Task: estimate the DFT (PBEsol) result for polar orthorhombic HfO2 (space group Pca2_1) with 3.12% of the cations replaced by Y and 3.12% by V (fully relaxed (zero stress), one Hf30YVO64 SQS realization, single ferroelectric domain, Voigt axes 1 ∥ long lattice vector and 3 ∥ P counted from fluorite) (remark: not checked against measurements).
Answer: C44 83 GPa, C55 80 GPa and C66 119 GPa

Q: What does r²SCAN+rVV10 give for polar orthorhombic (Pca21) HfO2 with Al on 6.25% of the cation sites and H on 3.12% of the anion sites (stress-free, one quasi-random Hf30Al2O62H2 cell, single domain, axis 1 the long one and 3 along the polarization as counted from fluorite) (remark: not checked against measurements)?
A: The C44 is 97 GPa, the C55 is 83 GPa and the C66 is 128 GPa.

Q: What does r²SCAN+rVV10 give for polar orthorhombic ZrO2 (space group Pca2_1) with 3.12% of the cations replaced by Ba and 3.12% by W (fully relaxed (zero stress), one Zr30BaWO64 SQS realization, single ferroelectric domain, Voigt axes 1 ∥ long lattice vector and 3 ∥ P counted from fluorite) (remark: not checked against measurements)?
A: The C44 is 82 GPa, the C55 is 79 GPa and the C66 is 113 GPa.

Task: estimate the DFT (r2SCAN) result for Pca2₁ HfO2 with 6.25% Tm on cation sites, compensated by vacancies on 1.56% of O sites (fully relaxed (zero stress), one Hf30Tm2O63 SQS realization, single ferroelectric domain, Voigt axes 1 ∥ long lattice vector and 3 ∥ P counted from fluorite) (remark: not checked against measurements).
Answer: C44 90 GPa, C55 82 GPa and C66 122 GPa